Computed values

- bare W(110), reaction MoO2(acac)2 → MoO(acac)2* + O* (MoO2(acac)2 = bis(acetylacetonato)dioxomolybdenum) at a full inhibitor layer of acetic acid (bound by AcOH → C2H3O2* + ½ H2; 7.4 per nm²), 1.48 nm² cell, gas at 10 Pa: transition-state theory on rev-vdW-DF2//r2SCAN+rVV10 (remark: not checked against measurements; from a constrained structure, not a true saddle; the final products' energy is unknown; the inhibitors move aside, over an unknown barrier; with estimated vibrations) log10(r_net / s⁻¹) per site at 150 °C, competing reactions neglected -54.6, log10(r_net / s⁻¹) per site at 250 °C, competing reactions neglected -45.3, log10(r_net / s⁻¹) per site at 350 °C, competing reactions neglected -38.9
- a-SiO₂ at 4.1 OH nm⁻² with surface-bound O-MoH(C₅H₅)₂* from the Cp2MoH2 + O-H* step with H₂ elimination, reaction MoH(C5H5)2* + H2 → MoH2(C5H5)2* + H* (with that H on an atom that held the fragment, and then MoC10H12 leaves to the gas), 1.45 nm² surface unit cell, gas-phase pressure of 10 Pa: transition-state theory on optB88-vdW//r2SCAN+rVV10 (remark: not checked against measurements; an approximate top, which may be no true saddle; an upper limit; one patch of a glass that a learned potential made; the precursor's own reaction is doubtful; the slab has a lower form) log10(r_net / s⁻¹) per site at 150 °C, competing reactions neglected -9.9, log10(r_net / s⁻¹) per site at 250 °C, competing reactions neglected -7.4, log10(r_net / s⁻¹) per site at 350 °C, competing reactions neglected -5.6, log10(r_net / s⁻¹) per site at 450 °C, competing reactions neglected -4.3
- bare TiN(100) slab, reaction [CHO2]* + Mo(CO)6 → [CHO2]Mo(CO)5* + CO at a full inhibitor layer of HCOOH (bound by HCOOH → CHO2* + ½ H2; 5.6 per nm²), less one molecule per cell,, 1.78 nm² surface unit cell, gas-phase pressure of 10 Pa: transition-state theory on rev-vdW-DF2//r2SCAN+rVV10 (remark: not checked against measurements; from a constrained structure, not a true saddle; its electronic state is in doubt; with estimated vibrations) log10(r_net / s⁻¹) per site at 150 °C, competing reactions neglected -13.2, log10(r_net / s⁻¹) per site at 250 °C, competing reactions neglected -11.1, log10(r_net / s⁻¹) per site at 350 °C, competing reactions neglected -9.6
- bare copper(111), reaction C8H17S* + H2 → OctSH + H* at a full inhibitor layer of 1-octanethiol (bound by OctSH → C8H17S* + ½ H2; 6.1 per nm²), 1.48 nm² surface unit cell, gas-phase pressure of 10 Pa: transition-state theory on r2SCAN+rVV10 (remark: this method missed its lab check on layers' densities and losses; a higher saddle may lie on the way) log10(r_net / s⁻¹) per site at 150 °C, competing reactions neglected -18.3, log10(r_net / s⁻¹) per site at 250 °C, competing reactions neglected -12.9, log10(r_net / s⁻¹) per site at 350 °C, competing reactions neglected -9.2, log10(r_net / s⁻¹) per site at 450 °C, competing reactions neglected -6.6
- a-HfO₂ slab with 6.7 surface OH per nm², reaction O-H* + Hf(OiPr)4 → O-Hf(OiPr)3* + iPrOH (Hf(OiPr)4 = tetraisopropoxohafnium) at a full inhibitor layer of aniline (bound by aniline + OH* → C6H6N* + H2O; 4.2 per nm²), 1.19 nm² surface unit cell, gas-phase pressure of 10 Pa: transition-state theory on optB88-vdW//r2SCAN+rVV10 (remark: not checked against measurements; a surface atom is drawn up, over an unknown barrier; an unconfirmed saddle; crowded by its periodic images; one patch of a glass that a learned potential made; with estimated vibrations) log10(r_net / s⁻¹) per site at 150 °C, competing reactions neglected -7.1, log10(r_net / s⁻¹) per site at 250 °C, competing reactions neglected -6.7, log10(r_net / s⁻¹) per site at 350 °C, competing reactions neglected -6.4
- bare ruthenium(0001), reaction Si(OH)(OtBu)3 → C12H27O4Si* + H* (by O-H scission; Si(OH)(OtBu)3 = tris(tert-butoxy)(hydroxy)silane) at a full inhibitor layer of aniline (bound by aniline → C6H6N* + ½ H2; 1.9 per nm²), less one molecule per cell,, 1.57 nm² surface unit cell, gas-phase pressure of 10 Pa: transition-state theory on optB88-vdW//r2SCAN+rVV10 (remark: not checked against measurements; an unconfirmed saddle; assumes that the H is carried off; other bonds change too; with estimated vibrations) log10(r_net / s⁻¹) per site at 150 °C, competing reactions neglected 4.2, log10(r_net / s⁻¹) per site at 250 °C, competing reactions neglected 4.2, log10(r_net / s⁻¹) per site at 350 °C, competing reactions neglected 4.1